crystal	space group	method	electron effective mass [m_e]
MgCrP<sub>2</sub>O<sub>7</sub>	#5	r2SCAN+U	3.70
AcAgS<sub>2</sub>	#113	r2SCAN+rVV10	0.33
Rb<sub>2</sub>AuNbS<sub>4</sub>	#70	r2SCAN+rVV10	1.70
Ba2ZrF8	Pnma	r2SCAN	18.00
Li<sub>2</sub>CrP<sub>2</sub>O<sub>7</sub>	#4	r2SCAN+U	6.60
paracelsian (BaAl<sub>2</sub>Si<sub>2</sub>O<sub>8</sub>)	-	r2SCAN	0.48
Tl2OsBr6	I4/mmm	r2SCAN+rVV10	3.50
BaSn<sub>4</sub>(PO<sub>4</sub>)<sub>6</sub>	#148	r2SCAN	0.56
InSeBr	#12	r2SCAN+rVV10	0.23
CsTiI<sub>2</sub>Cl	#63	r2SCAN+U+rVV10	11.00
InGa<sub>2</sub>Sb<sub>3</sub>	#9	r2SCAN+rVV10	0.03
La<sub>6</sub>WO<sub>12</sub>	#148	r2SCAN	11.00